Computed values

DFT-HSE06 predicts that the (010) surface of TiSiN2O in Cc (11.6 Å film) has an electron affinity of 2.88 eV.
SCAN gives the (10-10) facet of wurtzite zinc sulphide in P6_3mc, hexagonal (13.1 Å film) an electron affinity of 3.49 eV. In experiments on ZnS (phase not stated), the electron affinity is 3.9 eV (300 K).
DFT-PBEsol predicts that ordered In0.5Ga0.5Sb in P3m1, trigonal (remark: doubtful) has an elastic stiffness constant C44 of 19.89 GPa, a polycrystalline Poisson's ratio ν (Hill average) of 0.298, a H_V (empirical estimate) of 3.324 GPa, an isotropic aggregate V_P of 3.675 km/s, a transverse sound velocity v_t of the polycrystalline aggregate of 1.971 km/s and a Debye temperature Θ_D from the average sound velocity of 207.8 K.
DFT-PBEsol gives the (11-20) facet of L11 CuPt (9.5 Å film) an average nearest-neighbor distance ⟨d_NN⟩ of 2.575 Å, a slab thickness between the outermost nuclei of 7.896 Å and a min. internuclear distance of 2.539 Å.
DFT-PBE predicts that the (001) facet of HfNF in P-1, triclinic (15.9 Å film) has an E_surf of 1.16 J/m^2.
DFT-r2SCAN predicts that the (001) facet of orthorhombic nickel germanide (5.7 Å film) has an E_surf of 1.50 J/m^2.
PBEsol+U predicts that the (001) surface of TiO2-II in Pbcn (9.8 Å film) has an electron affinity of 4.14 eV. Experimentally, TiO2 (phase not stated) has an electron affinity of 4 eV.
PET-OMAD-S (machine-learned potential) predicts that a neutral C interstitial in MgAg in R-3m (32-atom cell, Mg-rich) has a formation energy E_f of 2.64 eV.
RPBE predicts that the (110) facet of SnTiS4 in Imma, orthorhombic (5.0 Å film) has a calculated energy gap of 0.81 eV.
HSEsol gives PbSnCl4 in Pmn21 a calculated energy gap of 4.00 eV.
DFT-PBEsol gives Se substituting for Br in double perovskite Cs2AgInBr6 in Fm-3m (16.7% Se) (remark: doubtful) a relative change in volume per atom of -1.023 %.
revPBE predicts that the (11-20) facet of Ga2AsBi in R3m, rhombohedral (6.3 Å film) has a density of states N(E) averaged over approximately E_F ± 0.2 eV of 0.126 states/eV per atom.
PBE+D3(BJ) gives MoW2NbSe8 in P-6m2, hexagonal a density of states N(E) averaged over approximately E_F ± 0.4 eV of 0.217 states/eV per atom.
PBE+D3(BJ) gives a sheet of Sn2TiS6 in C2/m, monoclinic (2 layers) a cleavage energy E_cl of 0.37 J/m^2.
PET-OMAD-S+D3(BJ) (machine-learned potential) predicts that ordered Cd0.2Zn0.8Se0.6Te0.4 in R3m, rhombohedral has an average volume per atom of 24.7 Å³/atom.
PW91 gives the (010) surface of HfTiSi4 in Amm2 (3.6 Å film) a calculated energy gap of 0.00 eV.
DFT (LDA) gives a P dopant on a S site (site 3 of 4) in SnHfS4 in P3m1, trigonal (1 in 16) (remark: doubtful: it includes the strain energy of another functional's geometry) a substitution energy of 2.78 eV.
DFT-r2SCAN predicts that C substituting for N (next to 3 In and 1 Sc) in ScIn2AlGa2N6 in Cm (1 in 18) has a net spin magnetisation per cell of 1 μB and a maximum site-projected spin moment of 0.364 μB.
DFT-PBE predicts that the (11-20) facet of HfSnGe2 in R3m, rhombohedral (4.3 Å film) (remark: doubtful: the cells may differ in a second way, such as a distortion that only some of them made, so their differences needn't come from the stated change) has a density of states N(E) averaged over approximately E_F ± 0.2 eV of 0.552 states/eV per atom.
DFT-r2SCAN gives the (001) surface of rock-salt PbSe in Fm-3m (12.4 Å film) an electron affinity of 3.27 eV. Measurements on PbSe (Fm-3m) find an electron affinity of 4.2 eV.
DFT-r2SCAN gives rocksalt silver(I) chloride (remark: doubtful: it includes the strain energy of another functional's geometry) a ΔH_f of -0.62 eV atom⁻¹. In experiments on AgCl (Fm-3m), the formation enthalpy is -126.1 kJ/mol (298 K).
DFT (LDA) gives a S dopant on a P site in CdPSe3 in R-3, rhombohedral (25% S) (remark: doubtful) a net spin magnetisation per cell of 0.211 μB and a maximum site-projected spin moment of 0.024 μB.
MACE-MPA-0 (machine-learned potential) predicts that neutral Te on the Pt site in moncheite (platinum ditelluride) (27-atom cell, Te-rich) (remark: doubtful: it includes the strain energy of another functional's geometry) has a formation energy E_f of 0.89 eV.
revTPSS gives neutral B in an interstitial position in VWN2 in P6_3/mmc, hexagonal (32-atom cell, from the pure elements) (remark: doubtful: it includes the strain energy of another functional's geometry) a formation energy E_f of 3.68 eV.